DFT results

BiSb3Te6, nanosheet / RPBE / E_vac − E_CBM: 4.38 eV
δ′-Ti2N, -0.8% equibiaxial strain in (001) / PET-MAD-S 1.6 (machine-learned potential) / total energy per atom referenced to zero strain: 2.064 meV atom⁻¹ / average in-plane stress (tensile positive): -3.342 GPa
Zn2PBr, nanosheet, ε_xx = +1.5%, other strain components zero, x ∥ shortest lattice vector / revPBE+SOC / calculated minimum direct band gap: 0.364 eV
LiAgH2O2 (space group Pma2) / DFT-PBEsol / atomic volume: 9.2 Å³ per atom